According to transition-state theory on rev-vdW-DF2//r2SCAN+rVV10, the reaction Hf(NMe2)4 → Hf(NMe2)3* + NMe2* (Hf(NMe2)4 = tetrakis(dimethylamido)hafnium) at a full inhibitor layer of butanethiol (bound by BuSH → C4H9S* + ½ H2; 6.5 per nm²), less one molecule per cell, on bare NiAl(110) (0.92 nm² cell, gas at 10 Pa) (remark: not checked against measurements; a lower path may exist; a product has no bond to the surface, and might desorb; a surface atom is drawn up, over an unknown barrier; an inhibitor lifts off the surface, over an unknown barrier; an unconfirmed saddle; includes a rearrangement of the surface; the inhibitors move aside, over an unknown barrier; the reference layer relaxed to a lower form; with estimated vibrations) has a log10 of the back-reaction rate constant in s⁻¹ at 250 °C of 8.6. At the transition-state theory on rev-vdW-DF2//r2SCAN+rVV10 level, the reaction C4H10O3P* + H2 → BuPO3H2 + H* at a full inhibitor layer of butylphosphonic acid (bound by BuPO3H2 → PC4H10O3* + ½ H2; 5.6 per nm²) on clean TiN(100) surface (1.78 nm² cell, gas at 10 Pa) (remark: r2SCAN+rVV10 missed its lab check on layers' densities and losses; a higher saddle may lie on the way) shows a log10 of the back-reaction rate constant in s⁻¹ at 250 °C of 10.1 and a lg of the reactive collision probability at the surface at 250 °C of -28.8. According to transition-state theory on r2SCAN+rVV10, the reaction HfCl4 → HfCl3* + Cl* at a full inhibitor layer of butyl(dimethylamino)dimethylsilane (bound by SiMe2(nBu)(NMe2) + H* → SiC6H15* + C2H7N; 2.5 per nm²) on amorphous HfO$_{2}$ surface bearing 6.7 OH groups per nm² (1.19 nm² cell, gas at 10 Pa) (remark: not checked against measurements; from a constrained structure, not a true saddle; in the adsorbed product the ligand only bridges to the surface; one patch of a glass that a learned potential made; other bonds change too; the top may be a constrained point on the way into the layer; the top of the way in, as none of the reaction's own was located; with estimated vibrations) has a log10 of the back-reaction rate constant in s⁻¹ at 250 °C of -9.9. According to transition-state theory on rev-vdW-DF2//r2SCAN+rVV10, the reaction Si-H* + Mo(PhEt)2 → Si-Mo(PhEt)(PhEt·H)* (Mo(PhEt)2 = bis(ethylbenzene)molybdenum) on α-cristobalite SiO2(101) with 4.9 Si-H per nm² (1.63 nm² cell, gas at 10 Pa) (remark: this method missed its lab check on sticking probabilities; a lower path may exist; the path runs on past a lower product; the saddle may be that of another motion; with estimated vibrations) has a log10 of the back-reaction rate constant in s⁻¹ at 250 °C of 9.6. According to transition-state theory on rev-vdW-DF2//r2SCAN+rVV10, the reaction O-H* + MoCl5 → O-MoCl4* + HCl on amorphous Si2N2O with 1.7 NH2, 3.4 OH and 3.4 NH per nm² (1.18 nm² cell, gas at 10 Pa) (remark: this method missed its lab check on sticking probabilities; its edge-sharing tetrahedra may be unusually reactive; one patch of a glass that a learned potential made; the products lie above the transition state; the saddle may be that of another motion; the slab has a lower form) has a log10 of the back-reaction rate constant in s⁻¹ at 250 °C of 10.3 and a lg of the reactive collision probability at the surface at 250 °C of 0.0. According to transition-state theory on rev-vdW-DF2//r2SCAN+rVV10, the reaction [C4H9S]* + MoO2Cl2 → Cl* + [C4H9S]MoO2Cl at a full inhibitor layer of butanethiol (bound by BuSH + OH* → C4H9S* + H2O; 5.5 per nm²), less one molecule per cell, on wurtzite ZnO(0001) surface hydroxylated with 5.6 OH/nm² at bridging sites (1.44 nm² cell, gas at 10 Pa) (remark: not checked against measurements; from a constrained structure, not a true saddle; in the adsorbed product the ligand only bridges to the surface; other bonds change too; the polar slab has an unscreened field; the top may be a constrained point on the way into the layer; with estimated vibrations) has a log10 of the back-reaction rate constant in s⁻¹ at 400 °C of 6.1. At the transition-state theory on r2SCAN+rVV10 level, the reaction HfCl4 → HfCl3* + Cl* at a full inhibitor layer of pyridine (bound by pyridine → C5H4N* + ½ H2; 4.7 per nm²), less one molecule per cell, on Cu (111), bare (1.48 nm² cell, gas at 10 Pa) (remark: not checked against measurements; from a constrained structure, not a true saddle; the inhibitors move aside, over an unknown barrier; the top may be a constrained point on the way into the layer; with estimated vibrations) shows a log10 of the back-reaction rate constant in s⁻¹ at 250 °C of 11.1. According to transition-state theory on rev-vdW-DF2//r2SCAN+rVV10, the reaction [C7H15F3NSi]* + MoCl5 → Cl* + [C7H15F3NSi]MoCl4* at a full inhibitor layer of (dimethylamino)dimethyl(3,3,3-trifluoropropyl)silane (bound by SiMe2(C2H4CF3)(NMe2) → SiC7H15NF3* + ½ H2; 2.0 per nm²) on Mo (110), bare (1.54 nm² cell, gas at 10 Pa) (remark: not checked against measurements; from a constrained structure, not a true saddle; the top may be a constrained point on the way into the layer; with estimated vibrations) has a log10 of the back-reaction rate constant in s⁻¹ at 400 °C of -8.8 and a lg of the reactive collision probability at the surface at 400 °C of 0.0.